regular near-interface Si-Si bond in a nitrided-SiO2/Si(001) stack, 1.2 Å into the Si from interface 1, total charge 0, reaction: Si-Si + H2O → Si-OH + H-Si
functional: DFT-r2SCAN
remark: one path at one site in one model; not checked against measurements
forward barrier: 2.03 eV
reverse barrier: 1.46 eV
reaction energy (final less initial state): 0.57 eV

O dangling bond (backed by one Si) near the interface of SiO2 on the polar faces of 4H-SiC, 3.3 Å into the amorphous SiO2 from interface 1, the Si face, (0001), of 4H-SiC against SiO2, total charge 0, reaction: O-H + H′2 → O-H′ + HH′
functional: HISS
remark: one path at one site in one model; the same calculation in HSE06 missed its lab check
forward barrier: 3.25 eV
reverse barrier: 3.32 eV
reaction energy (final less initial state): -0.07 eV

V_O near the a-SiO2/a-InGaZnO4 interface, model 2, 0.5 Å into the amorphous InGaZnO4 from interface 2, total charge 0, reaction: among the atoms of the O vacancy + H2, a step that breaks In-Si, Zn-O and H-H and forms In-O, In-O, In-O, In-H, Zn-O, Zn-O and Si-H
functional: DFT-r2SCAN
remark: one path at one site in one model; a more direct path may be much lower; not checked against measurements
forward barrier: 1.16 eV
reverse barrier: 2.16 eV

Ge dangling-bond defect of the Ge_2O≡Ge type near the interface of GeO2 on Ge(001), 0.9 Å into the Ge from interface 1, total charge 0, reaction: Ge• + H2 → Ge-H + H
functional: LC-ωPBE
remark: one path at one site in one model; the released atom ends up bonded, not free; not checked against measurements
forward barrier: 1.20 eV

trivalent silicon center bonded to one Si and two O atoms near the interface in SiO2-covered Si0.75Ge0.25(110) strained to match Si, 1.4 Å into the amorphous SiO2 from interface 1, total charge 0, reaction: Si• + NH3 → Si-NH2 + H
functional: r2SCAN+rVV10
remark: one path at one site in one model; the released atom ends up bonded, not free; an end point may not be fully relaxed; more than one step, with one saddle converged; not checked against measurements
forward barrier: 0.20 eV

vacant O site near the boundary between non-crystalline HfO2 and non-crystalline In2O3, 1.0 Å into the amorphous HfO2 from interface 1, total charge 0, reaction: the O vacancy + H2 → 2 H on its cations
functional: DFT-r2SCAN
remark: one path at one site in one model; an end point may not be fully relaxed; may include a change elsewhere in the stack; more than one step, with one saddle converged; not checked against measurements
forward barrier: 0.18 eV

Si_3≡Si• defect near the interface of the HfO2/SiO2/Si(001) stack, 0.6 Å into the Si from interface 4, the lower (001) face of Si against SiO2, total charge 0, reaction: Si• + H2O → Si-OH + H
functional: RPBE
remark: one path at one site in one model; the released atom ends up bonded, not free; not checked against measurements
forward barrier: 1.08 eV
reverse barrier: 0.71 eV
reaction energy (final less initial state): 0.37 eV

near-interface V_O, a-Al2O3 on bixbyite In2O3(001), 0.0 Å into the amorphous Al2O3 from interface 2, total charge +1, reaction: H in the O vacancy → the vacancy + H on a nearby anion
functional: DFT-r2SCAN
remark: one path at one site in one model; not checked against measurements
forward barrier: 1.86 eV

As_2O≡Ga• centre near the interface of Al2O3 on Ga-terminated GaAs(001), 0.8 Å into the GaAs from interface 1, the upper cation-terminated (001) face of GaAs against Al2O3, total charge 0, reaction: Ga• + H2 → Ga-H + H
functional: LC-ωPBE
remark: one path at one site in one model; the released atom ends up bonded, not free; not checked against measurements
forward barrier: 0.81 eV
reverse barrier: 1.20 eV
reaction energy (final less initial state): -0.39 eV

Si dangling-bond defect of the Si_2O≡Si type near the interface of HfO2 on Si(001), 0.6 Å into the Si from interface 2, the lower (001) face of Si against HfO2, total charge 0, reaction: Si• + H2 → Si-H + H
functional: DFT-HSE06
remark: one path at one site in one model; the released atom ends up bonded, not free; this method missed its lab check
forward barrier: 0.73 eV
reverse barrier: 0.74 eV
reaction energy (final less initial state): -0.01 eV

N3≡Si• dangling bond near the Si3N4/GaN polar-face interfaces, 5.1 Å into the amorphous Si3N4 from interface 2, the N face, (000-1), of GaN against Si3N4, total charge 0, reaction: among the atoms of Si-H + NH3, a step that breaks Si-H, Si-H and N-H and forms Si-H, Si-H and H-N
functional: DFT-r2SCAN
remark: one path at one site in one model; a more direct path may be much lower; not checked against measurements
forward barrier: 1.86 eV
reverse barrier: 1.86 eV

vacant O site near the boundary between non-crystalline Al2O3 and non-crystalline InGaZnO4, 2.4 Å into the amorphous InGaZnO4 from interface 1, total charge +2, reaction: H in the O vacancy + H on a nearby anion → the vacancy + H2
functional: DFT-HSE06
remark: one path at one site in one model; the reactants have a lower arrangement; not checked against measurements
forward barrier: 1.09 eV
reaction energy (final less initial state): 0.83 eV

an As dangling bond (backed by one As, one Ga and one In) near the interface of Al2O3 on As-terminated In0.5Ga0.5As(001), 1.4 Å into the In0.5Ga0.5As from interface 2, the lower As-terminated (001) face of In0.5Ga0.5As against Al2O3, total charge 0, reaction: As-H → bare As + H in a nearby bond
functional: RPBE
remark: one path at one site in one model; the bonds that change differ from those named; the reactants have a lower arrangement; not checked against measurements
forward barrier: 0.44 eV
reaction energy (final less initial state): -0.78 eV

an O vacancy near the interface of amorphous HfO2 on amorphous Al2O3, 0.1 Å into the amorphous Al2O3 from interface 1, total charge +2, reaction: H in the O vacancy + H on a nearby anion → the vacancy + H2
functional: DFT-HSE06
remark: one path at one site in one model; not checked against measurements
forward barrier: 0.41 eV
reverse barrier: 1.28 eV
reaction energy (final less initial state): -0.87 eV